{"formula": "V₂TiN₃", "sg": "R3̄m, no. 166", "xc": "DFT (r2SCAN)", "modulus of rigidity [GPa]": 182, "Young's modulus E [GPa]": 461}
{"formula": "titania", "sg": "Pn3̄m, no. 224", "experiment": "TiO2 (phase not stated): Young's modulus = 290 GPa (ceramic); TiO2 (tetragonal): shear modulus = 113 GPa (polycrystal, 293 K)", "xc": "r2SCAN+rVV10", "modulus of rigidity [GPa]": 39, "Young's modulus E [GPa]": 110}
{"formula": "Al₃ZnGeN₅", "sg": "P1, no. 1", "xc": "DFT (r2SCAN)", "modulus of rigidity [GPa]": 120, "Young's modulus E [GPa]": 301}
{"formula": "MnReV₂", "sg": "P4/mmm, no. 123", "xc": "DFT (r2SCAN)", "modulus of rigidity [GPa]": 110, "Young's modulus E [GPa]": 267}
{"formula": "zirconium oxide", "sg": "Pbca, no. 61", "experiment": "ZrO2 (monoclinic, P21/c): shear modulus = 97 GPa (polycrystal, extrapolated to zero porosity); ZrO2 (phase not stated): Young's modulus = 210 GPa (approximate)", "xc": "DFT (r2SCAN)", "modulus of rigidity [GPa]": 70, "Young's modulus E [GPa]": 186}
{"formula": "Ca2Sn3O8", "sg": "C2/m", "xc": "DFT (r2SCAN)", "modulus of rigidity [GPa]": 51, "Young's modulus E [GPa]": 135}
{"formula": "VNbTe₂Cl₆O₂F₈", "sg": "Cm, no. 8", "xc": "r2SCAN+rVV10", "modulus of rigidity [GPa]": 8, "Young's modulus E [GPa]": 22}
{"formula": "Ti3O4", "sg": "Pnma", "xc": "r2SCAN+U", "modulus of rigidity [GPa]": 140, "Young's modulus E [GPa]": 338}
{"formula": "Nb6AlSb", "sg": "Pm-3", "xc": "DFT (PBEsol)", "modulus of rigidity [GPa]": 52, "Young's modulus E [GPa]": 141}
{"formula": "Ga₁₂PdU₄", "sg": "Im3̄m, no. 229", "xc": "DFT (r2SCAN)", "modulus of rigidity [GPa]": 69, "Young's modulus E [GPa]": 166}
{"formula": "MoB₂S₄", "sg": "P6₃/mmc, no. 194", "xc": "r2SCAN+rVV10", "modulus of rigidity [GPa]": 45, "Young's modulus E [GPa]": 107}
{"formula": "hexagonal rhodium monoboride", "xc": "DFT (r2SCAN)", "modulus of rigidity [GPa]": 114, "Young's modulus E [GPa]": 302}
{"formula": "Bi₂CaBa₂", "sg": "Cmc2₁, no. 36", "xc": "r2SCAN+rVV10", "modulus of rigidity [GPa]": 13, "Young's modulus E [GPa]": 34}
{"formula": "Co₃Cu₃S₈", "sg": "R3̄m, no. 166", "xc": "DFT (r2SCAN)", "modulus of rigidity [GPa]": 43, "Young's modulus E [GPa]": 116}
{"formula": "Pd₆TiSc", "sg": "Fm3̄m, no. 225", "xc": "DFT (r2SCAN)", "modulus of rigidity [GPa]": 83, "Young's modulus E [GPa]": 215}
{"formula": "OsRuRe₁₄", "sg": "P6̄m2, no. 187", "xc": "DFT (r2SCAN)", "modulus of rigidity [GPa]": 192, "Young's modulus E [GPa]": 494}
{"formula": "trinickel silicide", "sg": "P6₃/mmc, no. 194", "experiment": "Ni3Si (Pm-3m): Young's modulus = 139.3 GPa", "xc": "DFT (r2SCAN)", "modulus of rigidity [GPa]": 79, "Young's modulus E [GPa]": 213}
{"formula": "silicon disulfide", "sg": "P4/nmm, no. 129", "xc": "DFT (r2SCAN)", "modulus of rigidity [GPa]": 5, "Young's modulus E [GPa]": 13}
{"formula": "CrYGeO₅", "sg": "Pbam, no. 55", "xc": "r2SCAN+U", "modulus of rigidity [GPa]": 95, "Young's modulus E [GPa]": 243}
{"formula": "K3Bi2ScS6", "sg": "P-3m1", "xc": "r2SCAN+rVV10", "modulus of rigidity [GPa]": 29, "Young's modulus E [GPa]": 72}
{"formula": "IrTa₅Si₂", "sg": "I4/mcm, no. 140", "xc": "DFT (r2SCAN)", "modulus of rigidity [GPa]": 112, "Young's modulus E [GPa]": 290}
{"formula": "AuCuSiTe₃", "sg": "Cc, no. 9", "xc": "DFT (r2SCAN)", "modulus of rigidity [GPa]": 23, "Young's modulus E [GPa]": 60}
{"formula": "CdCs₂Te₂", "sg": "Ibam, no. 72", "xc": "r2SCAN+rVV10", "modulus of rigidity [GPa]": 5, "Young's modulus E [GPa]": 13}
{"formula": "BeMg₃S₄", "sg": "I4̄2m, no. 121", "xc": "DFT (r2SCAN)", "modulus of rigidity [GPa]": 28, "Young's modulus E [GPa]": 74}
{"formula": "Ti₂Hf₂N₃", "sg": "C2/m, no. 12", "xc": "DFT (r2SCAN)", "modulus of rigidity [GPa]": 138, "Young's modulus E [GPa]": 346}
{"formula": "SnMg₂GeN₄", "sg": "Pc, no. 7", "xc": "DFT (r2SCAN)", "modulus of rigidity [GPa]": 78, "Young's modulus E [GPa]": 198}
{"formula": "Li22BeCl24", "sg": "P-42m", "xc": "DFT (r2SCAN)", "modulus of rigidity [GPa]": 9, "Young's modulus E [GPa]": 25}
{"formula": "Sb₂SiO₅", "sg": "C2/c, no. 15", "xc": "r2SCAN+rVV10", "modulus of rigidity [GPa]": 43, "Young's modulus E [GPa]": 107}
{"formula": "GeBr₂Cl₂", "sg": "F4̄3m, no. 216", "xc": "r2SCAN+D4", "modulus of rigidity [GPa]": 3, "Young's modulus E [GPa]": 7}
{"formula": "LuB", "sg": "R3̄m, no. 166", "xc": "r2SCAN+rVV10", "modulus of rigidity [GPa]": 61, "Young's modulus E [GPa]": 153}
{"formula": "Ba2ZnTaO6", "sg": "Fm-3m", "xc": "r2SCAN+rVV10", "modulus of rigidity [GPa]": 60, "Young's modulus E [GPa]": 156}
{"formula": "Ta3CN", "sg": "R3m", "xc": "DFT (PBEsol)", "modulus of rigidity [GPa]": 139, "Young's modulus E [GPa]": 362}